Computed values

| Compound | Space group | System | Functional | ¹¹B nuclear quadrupole coupling eQV_zz/h [MHz] | η | N↑ − N↓ in the atom's Voronoi cell [electrons] | s-projected spin magnetization within the atom's PAW sphere [electrons] | Spin-up minus spin-down p occupation in the atom's PAW sphere [electrons] |
|---|---|---|---|---|---|---|---|---|
| h-BN | P63/mmc | O on N's site next to a vacancy of B, at the measured lattice, charge 0, spin 1, about C2v symmetry, nucleus: B with 3 N at 1.40 to 1.46 Å, 1.4 Å from the atom with the most spin, mean of 2 alike | DFT-HSE06 | 3.49 | 0.18 | 0.003 | -0.002 | -0.005 |